DFT results

[PBEsol] SrInClBr₂ [P2₁/m], +2.4% biaxial strain in the (001) plane, other dimensions held: lowest Γ-point phonon frequency excluding acoustic modes (imaginary reported as negative) = 27.22 cm⁻¹, mean high-frequency relative permittivity = 3.837, polarization-averaged long-wavelength refractive index = 1.959
[r2SCAN] Ca3Cu2Ga [P4/mmm]: lowest Γ-point phonon frequency excluding acoustic modes (imaginary reported as negative) = 76.40 cm⁻¹
[PET-OMAD-S+D3(BJ) (machine-learned potential)] TiSe₂Br₂ [C2/m]: lowest Γ-point phonon frequency excluding acoustic modes (imaginary reported as negative) = 59.00 cm⁻¹
[PBEsol] CdZn₂SSe₂ [Cm], +2% uniaxial strain along [100]: lowest Γ-point phonon frequency excluding acoustic modes (imaginary reported as negative) = 52.59 cm⁻¹